{"formula": "KAgMnBr₆", "sg": "P312", "xc": "r²SCAN+U+rVV10", "net spin moment [μB/atom]": 0.00}